Computed values

When a neutral Ga-on-Co antisite in AgCo2GaF8 (space group Cmmm) (24-atom cell) is calculated with mTASK (remark: not the ground state), the cell spin magnetic moment is 8.014 Bohr magnetons and the highest spin magnetic moment among all atomic sites is 2.778 Bohr magnetons.

When a neutral In vacancy defect (site 3 of 4) in ScIn₄AlN₆ (space group C2) (36-atom supercell) is calculated with DFT (r2SCAN), the cell spin magnetic moment is 3 Bohr magnetons and the highest spin magnetic moment among all atomic sites is 0.662 Bohr magnetons.